Computed values

gaseous CHFClI, name: chlorofluoroiodomethane / ωB97M-V without VV10//ωB97X-D3(BJ) / permanent electric dipole moment: 1.15 D
gaseous SnH2(SiH3), name: dihydrido(silyl)tin / ωB97M-V without VV10//ωB97X-D3(BJ) / permanent electric dipole moment: 0.35 D
isolated neutral Ga–Hg diatomic system, lowest-lying state found, taken as positive with the positive pole at Hg / scalar-relativistic r2SCAN / μ(R = 2.4 Å): 0.42 D / μ(R = 2.6 Å): 0.40 D
gaseous AuMe2, name: dimethylgold / ωB97M-V without VV10//ωB97X-D3(BJ) / permanent electric dipole moment: 0.14 D
gaseous SbF2Cl, name: chlorodifluoroantimony / ωB97M-V without VV10//ωB97X-D3(BJ) / permanent electric dipole moment: 3.34 D
gaseous Zn(C5H14N2)Cl2 (C5H14N2 has SMILES CN(C)CCCN), from the crystal with space group P21/c, 8 formula units per primitive cell / rev-vdW-DF2 / dipole moment magnitude: 8.35 D / average zinc–chlorine bond length: 2.198 Å / average zinc–nitrogen bond length: 2.136 Å
gaseous GaMe2(StBu), name: (tert-butanethiolato)dimethylgallium / ωB97M-V without VV10//ωB97X-D3(BJ) / permanent electric dipole moment: 1.72 D
gaseous TaFCl, name: chlorofluorotantalum / ωB97M-V without VV10//ωB97X-D3(BJ) (remark: a ground state's spin is unsure) / permanent electric dipole moment: 0.26 D
isolated neutral F–Br diatomic system, lowest-lying state found, taken as positive with the positive pole at Br / scalar-relativistic r2SCAN / μ(R = 1 Å): -2.99 D / μ(R = 1.1 Å): -2.32 D / μ(R = 1.2 Å): -1.62 D / μ(R = 1.3 Å): -0.96 D / μ(R = 1.4 Å): -0.35 D / μ(R = 1.5 Å): 0.19 D
gaseous Pt(CH3)3I / ωB97X-D3(BJ) / magnitude of the dipole moment: 4.54 D
isolated neutral Rh–Hg diatomic system, lowest-lying state found, taken as positive with the positive pole at Hg / scalar-relativistic r2SCAN / μ(R = 1.5 Å): -0.76 D / μ(R = 1.6 Å): -0.83 D / μ(R = 1.8 Å): -0.84 D / μ(R = 2 Å): -0.67 D / μ(R = 2.2 Å): -0.63 D / μ(R = 2.4 Å): -0.64 D
gaseous CoOCp(CO) / ωB97X-D3(BJ) (remark: a species has a lower, rearranged form) / magnitude of the dipole moment: 3.30 D
gaseous Sn(dmamp)2, dmamp: 1-dimethylamino-2-methyl-2-propoxo / PBE0-D3(BJ) / total dipole moment: 0.77 D / HOMO energy, E_HOMO: -5.56 eV / calculated E_gap (HOMO-LUMO): 5.34 eV / zero point energy: 1050.7 kJ/mol / S°_298: 623 J/(mol K) / harmonic frequency of the strongest IR band: 3003 cm^-1
gaseous BMe3(NMe3), name: trimethyl(trimethylamine)boron / ωB97M-V without VV10//ωB97X-D3(BJ) / permanent electric dipole moment: 4.53 D
gaseous IrF2, name: iridium difluoride / ωB97M-V without VV10//ωB97X-D3(BJ) / permanent electric dipole moment: 0.00 D
gaseous Ru(C2Me2)(CO)4, C2Me2: 2-butyne / PBE0-D3(BJ) / total dipole moment: 2.30 D / HOMO energy, E_HOMO: -6.57 eV / calculated E_gap (HOMO-LUMO): 5.39 eV / zero point energy: 313.5 kJ/mol / S°_298: 520 J/(mol K) / harmonic frequency of the strongest IR band: 2119 cm^-1
isolated neutral Pd–Tl diatomic system, lowest-lying state found, taken as positive with the positive pole at Tl / scalar-relativistic r2SCAN / μ(R = 0.4 Å): 0.10 D / μ(R = 0.45 Å): -2.76 D / μ(R = 0.5 Å): -0.94 D / μ(R = 0.6 Å): 2.23 D / μ(R = 0.7 Å): 1.97 D / μ(R = 0.8 Å): 1.56 D
an isolated pair of neutral K and Xe atoms, lowest electronic state found, positive if the Xe end is positive / scalar-relativistic r2SCAN / μ(R = 3.25 Å): 2.50 D / μ(R = 3.5 Å): 2.19 D / μ(R = 3.75 Å): 1.81 D
gaseous AlC4Cl2H9O, the monomer of Al3(C4H9O)3Cl6 (C4H9O has SMILES CCCC[O-]), from the crystal with space group P-1, 4 formula units per primitive cell, an ordered model of a disordered crystal / rev-vdW-DF2 / dipole moment magnitude: 2.13 D
gaseous Pd(allyl)H, name: (allyl)hydridopalladium / ωB97M-V without VV10//ωB97X-D3(BJ) / permanent electric dipole moment: 2.51 D
isolated neutral Co–Mo diatomic system, lowest-lying state found, taken as positive with the positive pole at Mo / scalar-relativistic r2SCAN / μ(R = 0.6 Å): 3.24 D / μ(R = 0.7 Å): 2.05 D / μ(R = 0.8 Å): 2.22 D / μ(R = 0.9 Å): 2.15 D / μ(R = 1 Å): 2.26 D / μ(R = 1.1 Å): 2.28 D
gaseous Hf(SH)3, name: tris(sulfanyl)hafnium / ωB97M-V without VV10//ωB97X-D3(BJ) / permanent electric dipole moment: 0.92 D
gaseous Sn(CH2SiMe3)Cl3 / PBE0-D3(BJ) / total dipole moment: 4.22 D / HOMO energy, E_HOMO: -8.52 eV / calculated E_gap (HOMO-LUMO): 6.58 eV / zero point energy: 371.8 kJ/mol / S°_298: 536 J/(mol K) / harmonic frequency of the strongest IR band: 859 cm^-1
gaseous Pt(SiH3)(CH3)(cod), cod: 1,5-cyclooctadiene / ωB97X-D3(BJ) / magnitude of the dipole moment: 5.36 D
gaseous MoO2Cl2(SMe2) / PBE0-D3(BJ) / total dipole moment: 5.54 D / HOMO energy, E_HOMO: -8.10 eV / calculated E_gap (HOMO-LUMO): 4.79 eV / zero point energy: 229.2 kJ/mol / S°_298: 459 J/(mol K) / harmonic frequency of the strongest IR band: 998 cm^-1
gaseous Ru(allyl)Br, name: (allyl)bromoruthenium / ωB97M-V without VV10//ωB97X-D3(BJ) / permanent electric dipole moment: 4.92 D
gaseous PtH(CH3)2(NH2)(CO) / ωB97X-D3(BJ) (remark: a species has a lower, rearranged form) / magnitude of the dipole moment: 1.15 D
gaseous HfFCl3 / PBE0-D3(BJ) / total dipole moment: 0.13 D / HOMO energy, E_HOMO: -9.70 eV / calculated E_gap (HOMO-LUMO): 7.83 eV / zero point energy: 14.7 kJ/mol / S°_298: 370 J/(mol K) / harmonic frequency of the strongest IR band: 396 cm^-1
an isolated pair of neutral F and Xe atoms, lowest electronic state found, positive if the Xe end is positive / scalar-relativistic r2SCAN / μ(R = 0.5 Å): 0.95 D / μ(R = 0.6 Å): 1.87 D / μ(R = 0.7 Å): 1.75 D / μ(R = 0.8 Å): 1.47 D / μ(R = 0.9 Å): 0.70 D / μ(R = 1 Å): -0.19 D
gaseous HfCp2(OMe)2 / PBE0-D3(BJ) / total dipole moment: 0.66 D / HOMO energy, E_HOMO: -6.36 eV / calculated E_gap (HOMO-LUMO): 6.13 eV / zero point energy: 660.7 kJ/mol / S°_298: 548 J/(mol K) / harmonic frequency of the strongest IR band: 816 cm^-1
gaseous MgH(iPr), name: hydrido(isopropyl)magnesium / ωB97M-V without VV10//ωB97X-D3(BJ) / permanent electric dipole moment: 0.53 D
an isolated pair of neutral F and Fe atoms, lowest electronic state found, positive if the Fe end is positive / scalar-relativistic r2SCAN / μ(R = 0.4 Å): 1.42 D / μ(R = 0.45 Å): 0.73 D / μ(R = 0.5 Å): 0.19 D / μ(R = 0.6 Å): -0.80 D / μ(R = 0.7 Å): -1.58 D / μ(R = 0.8 Å): -2.07 D